{"formula": "As2Se3 (arsenic(III) selenide)", "sg": "No. 12", "case": "interstitial Ni atom", "xc": "r²SCAN+rVV10 with HSE06 band edges", "remark": "a lower state may be missing; a further charge may be stable; this method missed its lab check", "lowest value of q among the stable charge states [e]": 0.00}
{"formula": "cubic Y2O3", "sg": "Ia-3", "case": "Zn on Y's site, on the 24d site with 6 O neighbours at a mean 2.28 Å", "xc": "r²SCAN with HSE06 band edges", "remark": "the carriers may be the host's own; a charge may not be stable; a further charge may be stable; this method missed its lab check", "lowest value of q among the stable charge states [e]": -3}
{"formula": "Si2CN4 (silicon carbodiimide nitride)", "sg": "No. 41", "case": "interstitial Al atom", "xc": "HSE06 hybrid DFT", "remark": "a lower state may be missing; a charge may not be stable; the carriers may be the host's own; a further charge may be stable; this method missed its lab check", "lowest value of q among the stable charge states [e]": -4}
{"formula": "monoclinic hafnium dioxide", "case": "substitutional Ca on the Hf site", "xc": "HSE06 hybrid DFT", "lowest value of q among the stable charge states [e]": -2}
{"formula": "4H-silicon carbide", "sg": "No. 186", "case": "substitutional Fe on the Si site, Wyckoff 2b site, 4-fold coordinated by C, mean neighbour distance 1.89 Å", "xc": "DD-RSH-CAM", "remark": "a charge may not be stable; this method missed its lab check", "lowest value of q among the stable charge states [e]": -2}
{"formula": "In3AlAs4", "sg": "P-43m", "case": "interstitial C, an ordered alloy", "xc": "DD-RSH-CAM", "remark": "a lower state may be missing; this method missed its lab check", "lowest value of q among the stable charge states [e]": 0.00}
{"formula": "zinc blende aluminum arsenide", "case": "substitutional Rh on the Al site", "xc": "HSE06 hybrid DFT", "remark": "a charge may not be stable", "lowest value of q among the stable charge states [e]": -2}
{"formula": "ZrO2", "sg": "Pca21", "case": "W on Zr's site", "xc": "r²SCAN with HSE06 band edges", "remark": "the carriers may be the host's own; a charge may not be stable; a further charge may be stable", "lowest value of q among the stable charge states [e]": -4}
{"formula": "B-tantalum(V) oxide", "case": "interstitial Ru atom", "xc": "HSE06 hybrid DFT", "remark": "a lower state may be missing; a further charge may be stable; this method missed its lab check", "lowest value of q among the stable charge states [e]": 0.00}
{"formula": "zinc blende ZnTe", "case": "substitutional Ta on the Zn site", "xc": "HSE06 hybrid DFT", "lowest value of q among the stable charge states [e]": -1}
{"formula": "2H-molybdenum diselenide", "sg": "No. 194", "case": "interstitial Si atom", "xc": "HSE06 hybrid DFT", "remark": "a lower state may be missing; a charge may not be stable; this method missed its lab check", "lowest value of q among the stable charge states [e]": -2}
{"formula": "zinc-blende GeSi", "sg": "F-43m", "case": "interstitial Co", "xc": "r²SCAN with HSE06 band edges", "remark": "a lower state may be missing; a charge may not be stable", "lowest value of q among the stable charge states [e]": -1}
{"formula": "trigonal yttrium oxyfluoride", "case": "interstitial N atom", "xc": "DD-RSH-CAM", "remark": "a lower state may be missing; the guest may have taken a host atom's site; a further charge may be stable; this method missed its lab check", "lowest value of q among the stable charge states [e]": -3}
{"formula": "ordered Hf0.5Zr0.5O2", "sg": "No. 65", "case": "substitutional C on the Zr site", "xc": "r²SCAN with HSE06 band edges", "lowest value of q among the stable charge states [e]": -2}
{"formula": "ordered Sc0.125Al0.875N", "sg": "No. 8", "case": "substitutional As on the N site, alloy with ordered site occupancy, 2a crystallographic site with 4 adjacent aluminum atoms, 1.94 Å away on average", "xc": "r²SCAN with HSE06 band edges", "remark": "a further charge may be stable", "lowest value of q among the stable charge states [e]": 0.00}
{"formula": "β-silicon nitride", "case": "substitutional Bi on the Si site", "xc": "DD-RSH-CAM", "remark": "a charge may not be stable; the carriers may be the host's own; a further charge may be stable; this method missed its lab check", "lowest value of q among the stable charge states [e]": -5}
{"formula": "ceria (CeO2)", "sg": "Fm-3m", "case": "interstitial F", "xc": "r²SCAN with HSE06 band edges", "remark": "a lower state may be missing; a further charge may be stable", "lowest value of q among the stable charge states [e]": -1}
{"formula": "rutile MgF2", "sg": "P42/mnm", "case": "interstitial Cu", "xc": "DD-RSH-CAM", "remark": "a lower state may be missing; a further charge may be stable; this method missed its lab check", "lowest value of q among the stable charge states [e]": -1}
{"formula": "cristobalite-like germanium diselenide", "sg": "No. 122", "case": "substitutional Hf on the Ge site", "xc": "DD-RSH-CAM", "remark": "a further charge may be stable", "lowest value of q among the stable charge states [e]": -2}
{"formula": "2H-WSe2", "sg": "P63/mmc", "case": "Ru on W's site", "xc": "DD-RSH-CAM", "remark": "a lower state may be missing", "lowest value of q among the stable charge states [e]": -1}
{"formula": "2H-molybdenum(IV) sulfide", "case": "substitutional F on the S site", "xc": "r²SCAN+rVV10 with HSE06 band edges", "remark": "a charge may not be stable; this method missed its lab check", "lowest value of q among the stable charge states [e]": -1}
{"formula": "zinc blende boron phosphide", "sg": "No. 216", "case": "substitutional Mg on the B site", "xc": "HSE06 hybrid DFT", "remark": "not checked against measurements", "lowest value of q among the stable charge states [e]": -1}
{"formula": "ferroelectric LN", "sg": "No. 161", "case": "substitutional Ru on the Li site", "xc": "r²SCAN with HSE06 band edges", "remark": "a charge may not be stable; a further charge may be stable", "lowest value of q among the stable charge states [e]": -1}
{"formula": "sinoite (disilicon dinitride oxide)", "case": "substitutional Hf on the Si site", "xc": "DD-RSH-CAM", "remark": "a charge may not be stable; the carriers may be the host's own", "lowest value of q among the stable charge states [e]": -3}